DFT results

r2SCAN+rVV10 gives monoclinic MnSb2S4 (+0.75% isotropic strain within the (001) plane) a largest local spin magnetic moment μ_spin of 4.395 μB, an E(ε) − E(0) of 0.671 meV/atom and an average in-plane stress (σxx + σyy)/2 (tensile > 0) of 0.627 GPa.
PBEsol predicts that SnSrTi2O6 (space group P4mm) has an E_form of -2.81 eV per atom.
PBEsol predicts that ThPt2Ge2 (space group P4/nmm) (+1% isotropic strain within the (001) plane) has a density of states within about 0.2 eV of the Fermi energy of 0.400 states/eV per atom and an average in-plane stress (σxx + σyy)/2 (tensile > 0) of 1.562 GPa.
MACE-MPA-0+D3(BJ) (machine-learned potential) gives Al5P2As3 (space group R3m) an E_form of -0.48 eV per atom.
PBEsol predicts that ordered YSc0.5Ga0.5N2 (space group R3m) has an E_form of -1.39 eV per atom.
PBEsol predicts that ordered AlP0.5As0.5 (space group P3m1) (uniaxial strain ∥ [0001]: -1.6%) has a mean transverse strain ε_trans of 0.344 %.
PBEsol gives Hf2VMoSi4 (space group Pmmm) a density of states within about 0.2 eV of the Fermi energy of 0.817 states/eV per atom.
mBJ predicts that CoNiF4 (space group Cmmm) (ε_biax = +3.6% in the (001) plane, all other strains zero) has a magnetic moment of 0.17 Bohr magnetons per atom.
LDA gives TaMoSSe3 (space group P3m1) (-2% isotropic strain within the (0001) plane) a computed band-gap energy of 0.00 eV.
PBEsol predicts that SnSi2O6 (space group C222) has an E_form of -2.31 eV per atom.
PBE+D3(BJ) predicts that ordered Ga0.625Al0.375S (space group P3m1) has a theoretical density of 3.333 g/cm^3, an average distance from each atom to its closest neighbor of 2.329 Å, a unit cell dimension a of 3.570 Å, a lattice constant c of 30.96 Å and an average S-site bond length (3 nearest neighbors) of 2.329 Å.
WC gives SbFeNi2O6 (space group R3) (remark: doubtful) a density of states within about 0.2 eV of the Fermi energy of 0.399 states/eV per atom and a spin polarization near EF of -99.93 %.
PBE+D3(BJ) gives Cu5CdO6 (space group Cm) (remark: doubtful: it includes the strain energy of another functional's geometry) an E_form of -0.48 eV per atom.
optB88-vdW gives SnZnS2 (space group P-6m2) (at 1.5 GPa) an atomic volume of 26.0 A^3/atom.
PBE predicts that TiMoRe2 (space group Fm-3m) (remark: without LO-TO splitting) has a maximum zone-center phonon frequency (no LO-TO splitting) of 275 cm-1.
PBEsol predicts that ScYGaN3 (space group P3m1) has a C13 of 100.3 GPa, a C33 of 378.1 GPa, a C44 of 79.19 GPa, a Poisson's ratio from the Hill-averaged bulk and shear moduli of 0.319, a longitudinal acoustic velocity (polycrystalline average) of 7.174 km s⁻¹ and a polycrystalline transverse sound velocity of 3.697 km s⁻¹.